According to r²SCAN, Ga2Hf4In5 (space group P2/m) has an interband imaginary permittivity ε″ at 0.5 eV of 34, an interband imaginary permittivity ε″ at 0.75 eV of 28, an interband imaginary permittivity ε″ at 1 eV of 40, an interband imaginary permittivity ε″ at 1.25 eV of 40, an interband imaginary permittivity ε″ at 1.5 eV of 32 and an interband imaginary permittivity ε″ at 2 eV of 24.
At the r²SCAN level, AlHf10NbSb4 (space group I422) shows an interband imaginary permittivity ε″ at 0.5 eV of 76, an interband imaginary permittivity ε″ at 0.75 eV of 39, an interband imaginary permittivity ε″ at 1 eV of 32, an interband imaginary permittivity ε″ at 1.25 eV of 28, an interband imaginary permittivity ε″ at 1.5 eV of 22 and an interband imaginary permittivity ε″ at 2 eV of 20.
At the r²SCAN level, BaPtAu3 (space group P63/mmc) shows an interband imaginary permittivity ε″ at 0.5 eV of 24, an interband imaginary permittivity ε″ at 0.75 eV of 9.2, an interband imaginary permittivity ε″ at 1 eV of 10, an interband imaginary permittivity ε″ at 1.25 eV of 16, an interband imaginary permittivity ε″ at 1.5 eV of 20 and an interband imaginary permittivity ε″ at 2 eV of 16.
At the r²SCAN level, Au6HfSc (space group C2/m) shows an interband imaginary permittivity ε″ at 0.5 eV of 59, an interband imaginary permittivity ε″ at 0.75 eV of 47, an interband imaginary permittivity ε″ at 1 eV of 39, an interband imaginary permittivity ε″ at 1.25 eV of 22, an interband imaginary permittivity ε″ at 1.5 eV of 16 and an interband imaginary permittivity ε″ at 2 eV of 11.
At the r²SCAN level, Cu8Sc (space group I4/mmm) shows an interband imaginary permittivity ε″ at 0.5 eV of 135, an interband imaginary permittivity ε″ at 0.75 eV of 63, an interband imaginary permittivity ε″ at 1 eV of 33, an interband imaginary permittivity ε″ at 1.25 eV of 23, an interband imaginary permittivity ε″ at 1.5 eV of 18 and an interband imaginary permittivity ε″ at 2 eV of 10.
At the r2SCAN+rVV10 level, Y4Bi2PTe (space group P2/m) shows an interband imaginary permittivity ε″ at 0.5 eV of 3.0, an interband imaginary permittivity ε″ at 0.75 eV of 1.8, an interband imaginary permittivity ε″ at 1 eV of 5.0, an interband imaginary permittivity ε″ at 1.25 eV of 6.7, an interband imaginary permittivity ε″ at 1.5 eV of 7.8 and an interband imaginary permittivity ε″ at 2 eV of 8.8.
According to r2SCAN+rVV10, BeCsP (space group P4/nmm) has an interband imaginary permittivity ε″ at 0.5 eV of 14, an interband imaginary permittivity ε″ at 0.75 eV of 4.1, an interband imaginary permittivity ε″ at 1 eV of 2.2, an interband imaginary permittivity ε″ at 1.25 eV of 1.7, an interband imaginary permittivity ε″ at 1.5 eV of 1.5 and an interband imaginary permittivity ε″ at 2 eV of 1.3.
At the r²SCAN level, OPtSc3 (space group Cmcm) shows an interband imaginary permittivity ε″ at 3 eV of 6.1 and an interband imaginary permittivity ε″ at 5 eV of 8.2.